Q: What does RPBE on rescaled PBEsol geometries give for an atomic O adsorbate on the (111)-oriented surface of Co [Fm-3m, cubic] (unreconstructed vicinal (332), close-packed B-type steps (triangular microfacet), terrace width 11.3 Å, one O per 7.3 Å of step length, O in an fcc site at the step, bound to 2 step-edge and 1 terrace Co) (remark: not checked against measurements)?
A: The ΔE vs. lowest-energy terrace site is -0.27 eV.

Q: What does RPBE on rescaled PBEsol geometries give for an atomic B adsorbate on the (111)-oriented surface of Cu [Fm-3m, cubic] (B at the square-microfacet, close-packed A step of an unreconstructed (557) surface (terraces 12.4 Å wide), one B per 7.6 Å of step edge, with 2 Cu neighbours at the step foot and 2 at the step edge) (remark: not checked against measurements)?
A: The ΔE vs. lowest-energy terrace site is -1.03 eV.

Q: What does r2SCAN+rVV10 on rescaled PBEsol geometries give for an atomic Cu adsorbate on the (100)-oriented surface of TiN [Fm-3m, cubic] (Cu at the terrace centre of unreconstructed vicinal (501) (terraces 10.5 Å, step line [010]), one Cu every 8.4 Å of step, coordination 1 N + 2 Ti, all of the terrace) (remark: not checked against measurements)?
A: The ΔE vs. lowest-energy terrace site is 0.01 eV.

Task: estimate the r2SCAN+rVV10 on rescaled PBEsol geometries result for adsorbed atomic Cl on the (110) surface of NiAl [Pm-3m] (unreconstructed, with the step along [1-11], on the vicinal (5 4 -1) surface with terraces 10.5 Å wide, one Cl per 9.9 Å of step, with Cl in the terrace's middle, bonded to 1 Ni of the terrace and 2 Al of the terrace) (remark: not checked against measurements).
Answer: ΔE vs. lowest-energy terrace site 0.06 eV

Task: estimate the PBEsol result for an atomic N adsorbate on the (110)-oriented surface of W [Im-3m, cubic] (unreconstructed vicinal (5 4 -1) surface, steps along [1-11], terrace width 11.6 Å, one N per 8.2 Å of step length, N at a step site, bound to 2 step-edge and 1 terrace W atoms) (remark: not checked against measurements).
Answer: ΔE vs. lowest-energy terrace site 0.08 eV